| compound | system | method | remark | ¹⁷O NMR quadrupolar coupling parameter C_Q [MHz] |
|---|---|---|---|---|
| amorphous InGaZnO4 (cooled at 270 K/ps) | O atom (bonded to 1 In, 1 Ga and 2 Zn at 1.84 to 2.52 Å), defect-free, quenched sample 5 | r2SCAN with semicore states | such values missed their lab check; a learned potential made the glass | -2.64 |